Calculated properties

O-deficient, Sc-doped monoclinic Hf0.75Zr0.25O2 (P21/c), 12.5% of cation sites holding Sc and 3.12% of O sites empty for charge neutrality, zero pressure, one Hf21Zr7Sc4O62 SQS by r2SCAN+rVV10 (remark: not checked against measurements) -> arithmetic mean of the Voigt and Reuss bulk moduli 192 GPa, modulus of rigidity (Hill average) 94 GPa
substitutional Rh at a top-layer Si site of Co/Si-terminated CoSi(100) by rev-vdW-DF2 (remark: this method missed its lab check on pure metals; the clean slab may be magnetic) -> substitution energy of Rh for Si relative to bulk Rh and bulk Si 1.73 eV